{"compound": "amorphous In-Ga oxide (In:Ga = 1:2)", "system": "O atom (neighbours Ga at 1.90 Å (which has 4 O), Ga at 2.02 Å (5 O), In at 2.04 Å (4 O); 3.97 Å from the defect) at an O vacancy (charge +2; the missing O was bonded to 3 Ga; nearest metals Ga at 2.1 Å, Ga at 2.4 Å, Ga at 2.5 Å, In at 3.2 Å and Ga at 3.3 Å)", "method": "HSE06 ΔSCF on r²SCAN geometries", "remark": "not checked against measurements; a learned potential made the glass; without the cell's charged background, about 0.2 eV higher per unit of positive charge", "O 1s core-level binding energy shift relative to the O average in the defect-free film [eV]": 0.23}
{"compound": "rutile germanium dioxide", "space_group": "P42/mnm, No. 136", "system": "substitutional Ga on the Ge site complexed with substitutional Sb on the Ge site, charge 0, atom: O with 1 Ge at 1.87 Å, 1 Sb at 1.93 Å and 1 Ga at 1.96 Å, 1.9 Å from the defect", "method": "r²SCAN ΔSCF", "remark": "such values missed their lab check", "ΔBE(O 1s) vs. defect-free bulk [eV]": -0.03, "initial-state contribution to the O 1s core-level shift relative to the perfect crystal [eV]": -0.06, "final-state relaxation contribution to the O 1s BE shift from the perfect-lattice value [eV]": 0.03}
{"compound": "HfO2 on Si(001)", "system": "O atom (bonded to 1 Si at 1.64 Å and 1 Sb at 2.02 Å with an angle of 144°; bonded to the added Sb; 0.3 Å into the amorphous HfO2 from the interface) at a Si dangling bond (backed by two Si and one O) with Sb in place of the Si (charge 0; 0.1 Å into the Si from the interface) in a stack", "method": "HSE06 ΔSCF", "remark": "atoms' shifts narrowly missed their lab check; one small model of the interface", "XPS binding-energy shift of O 1s from the same atom's defect-free value [eV]": -0.79}
{"compound": "Al2O3/In0.5Ga0.5As(001) stack (As-terminated substrate)", "system": "O atom (bonded to 3 Al at 1.72 to 1.93 Å; 4.1 Å from the defect's centre; 3.3 Å into the amorphous Al2O3 from the interface) at an O vacancy (charge 0; 2.8 Å into the amorphous Al2O3 from the interface) in a stack", "method": "r²SCAN ΔSCF on HSE06 geometries", "remark": "atoms' shifts narrowly missed their lab check; one small model of the interface; the alloy is an ordered stand-in", "core-level shift (CLS) of O 1s from its mean binding energy inside the pristine (defect-free) amorphous Al2O3 [eV]": -0.35}